Computed values

Compound, Symmetry, System, Method, d_min(Zr–O) at peak stress (neighbor pairs of the unstrained lattice) [Å], Largest separation of initially neighbouring zirconium and oxygen atoms at the highest stress reached [Å], min. O-O distance at max. stress (neighbors defined at zero strain) [Å], Length of the longest original O–O bond at the stress maximum [Å]
ZrO2, P21/c, "baddeleyite-type, a < b < c setting, β = 99°, fully relaxed uniaxial tension in the [010] direction", r2SCAN, 2.08, 2.54, 2.52, 2.70